PBEsol+SOC gives CrGaF$_6$ (R$\bar{3}$) a max. atomic spin moment m$_s$ of 2.793 Bohr magnetons and a magnitude of the largest atomic orbital magnetic moment of 0.040 Bohr magnetons.
PBEsol+SOC predicts that Fe$_4$Pt (I4/m) (parallel (FM) spin order) has a max. atomic spin moment m$_s$ of 2.586 Bohr magnetons and a magnitude of the largest atomic orbital magnetic moment of 0.088 Bohr magnetons.
TASK gives Sr$_3$MgFe$_2$O$_9$ (P$\bar{3}$m1) (constrained to the Ba$_3$MgFe$_2$O$_9$ lattice) a max. atomic spin moment m$_s$ of 2.862 Bohr magnetons.
OFR2 predicts that CaNiO$_2$ (Pmmn) (2 GPa) has a max. atomic spin moment m$_s$ of 1.569 Bohr magnetons.